Calculated properties

CFCl2I → CFCl2 + I (gas phase) | ωB97M-V//ωB97X-D3(BJ) (remark: not checked against measurements) | bond dissociation energy (BDE) at 0 K 1.82 eV
gas-phase reaction PH2(tBu) + NH3 → PH2(NH2) + isobutane | transition-state theory on CCSD(T)//PBE0-D3(BJ) (remark: not checked against measurements; the barrier from the reactants' complex may be much higher) | decadic logarithm of the rate per molecule (s⁻¹) at T = 200 °C with 100 Pa of the co-reactant -29.7 | decadic logarithm of the rate per molecule (s⁻¹) at T = 300 °C with 100 Pa of the co-reactant -24.1 | decadic logarithm of the rate per molecule (s⁻¹) at T = 400 °C with 100 Pa of the co-reactant -20.1